compound & symmetry & case & method & result \\
\hline
rock-salt LaO & Fm-3m & F substituting for O, 1 in 16 & DFT (PBE) & density of electronic states g(E) within roughly 0.4 eV on either side of the Fermi level 0.471 states/eV per atom \\
orthorhombic Mo$_{3}$RuSi$_{8}$ & Cmmm & - & DFT (PBEsol) & unit-cell parameter a 6.838 Å; b-axis lattice constant 14.81 Å; c lattice constant 3.537 Å; crystal density 5.690 g/cm^3; average nearest-neighbour interatomic distance 2.481 Å; mean separation ⟨d⟩ between molybdenum and its 8 closest neighbors 2.552 Å \\